Calculated properties

With DFT-r2SCAN, we obtain for Br₆Li₃Lu in C2 a bulk elastic modulus of 17 GPa.

Calculations on Al₃BTa₅ (101̄0) in P6₃/mcm with DFT-r2SCAN yield a γ_surf of 2.32 J/m2.

Calculations on S₂Te₄Zr₃ in P3m1 with rev-vdW-DF2 yield a total magnetic moment per atom of 0.00 μ_B/atom.

Calculations on RePd3 in C2/m with r2SCAN+rVV10 yield an energy width of the hyperbolic regime of 0.00 eV, a chroma C* of 2, a CIE 1976 lightness (L*) of 85, an a* (redness/greenness) of 0.00, a b* component in CIE L*a*b* color space of -2 and a lowest principal plasma energy of 3.39 eV.

Calculations on ScGe₂ (scandium digermanide) in Cmcm with DFT (LDA) yield a total magnetic moment per atom of 0.00 μ_B/atom.

Experiment gives ZnO (P63mc) a thermal conductivity of 54 W/(m K) (single crystal, along c, 300 K). With DFT-HSE06, we obtain for zincblende zinc(II) oxide (temperature: 300) a κL,c (300 K, BTE, HSE06) of 59.70 W/m-K.

With r2SCAN, from the Fermi surface, we obtain for BiScZr in I4/mmm a mean plasma energy ħω_p of 3.31 eV.

With DFT-r2SCAN, we obtain for AsGe₂P₃Zn₂ in C2 (temperature: 600, carriers: electrons, doping: 19) a polar optical phonon scattering rate of electrons in the pure crystal at 600 K of 19.6 per ps, an electron DP constant of 3.7 eV, a clamped-ion permittivity ε∞ used for AMSET transport calculations of 11.2, a static dielectric constant εs (AMSET input) of 12.8, an effective polar-mode energy Epo of 42 meV and a longitudinal elastic modulus (AMSET input) of 150 GPa.

Calculations on OsTaZr in Imma with Eliashberg theory (on r2SCAN's linear response, with PBEsol's spin-orbit correction) yield a λep⟨(ħω)²⟩ in r²SCAN, including any correction for spin–orbit coupling of 132 meV² and an α²F-weighted log-average phonon energy from r2SCAN, including any correction for SOC of 15.8 meV.

With DFT-r2SCAN, we obtain for Ag₁₇Cu₂₃ (011) in P1 a γ_surf of 1.19 J/m2.

With DFT-r2SCAN, we obtain for InSiTe₃ in R3̄ an ε_elec from r2SCAN of 10.85.

Calculations on MnInSiO5 in Pnnm with PBEsol+DMFT at 600 K with no U on the anions, paramagnetic, at long wavelengths yield a long-wavelength refractive index from DMFT of 1.877.